Within DFT-r2SCAN, I trapped at a vacancy of Si in titanium disilicide (TiSi2) [Cmcm] (most stable Si vacancy site, I with 4 Ti and 8 Si neighbors) is found to have a d_min(I-Ti) of 2.70 angstrom, a d_min(I-Si) of 2.73 angstrom and an I–vacancy distance (vacancy on the nearest ideal Si site) of 0.00 angstrom.